Crystal	System	Theory	Remark	Result
model 2 of an amorphous SiO2 film on amorphous InGaZnO4	In atom (bonded to 5 O at 2.05 to 2.21 Å; 1.8 Å from the defect's centre; 1.4 Å into the amorphous InGaZnO4 from the interface) at a Ga vacancy with added H (charge -2; 1.1 Å into the amorphous InGaZnO4 from the interface) in a stack	PBEsol ΔSCF on HSE06 geometries	atoms' shifts narrowly missed their lab check; one small model of the interface; includes a wider rearrangement of the stack; atoms move off their sites	core-level shift (CLS) of In 3d from its mean binding energy inside the pristine (defect-free) amorphous InGaZnO4 -0.33 eV; initial-state In 3d CLS vs. the mean line of the defect-free a-InGaZnO4 interior -0.52 eV; In 3d binding energy shift arising from final-state effects, relative to the average line inside the amorphous InGaZnO4 in the absence of the defect 0.19 eV
CH3N(CH3)CH2C(CH3)O adsorbed on θ-CuAl2(101) (Al/Cu-terminated)	-	rev-vdW-DF2	this method missed its lab check	chemisorption or physisorption energy (negative if bound) -2.09 eV; formation energy ΔE_f with respect to gaseous CH4, H2O, NH3 and H2 3.34 eV
N2H4(ad) → 2 NH2(ad) on Mo(110) (CO precoverage: 7.1 nm⁻²)	A = 1.12 nm²	r2SCAN+rVV10//rev-vdW-DF2	the same calculation in rev-vdW-DF2 missed its lab check on clean surfaces' barriers	activation energy from the adsorbed reactant 0.91 eV; activation barrier for the back reaction starting from separately adsorbed products 3.12 eV; coverage-induced shift of the transition-state energy from its clean-surface value, both relative to the gas phase -0.16 eV
the aqueous cleavage of the Si-O bond of Si(CH2OH)(OH)2-OSiH3 (a cluster model of a low-k film or a silane's monolayer) by HF with H3O⁺	3 further explicit waters, etchant at 1 mol/L, its parts already together, associative path	LC-ωPBE-D3(BJ)/SMD//B3LYP-D4	this method missed its lab check; the change with temperature is unreliable	base-10 logarithm of the per-bond Eyring rate in s⁻¹ at 80 °C and a pre-associated etchant concentration of 1 mol L⁻¹ 3.8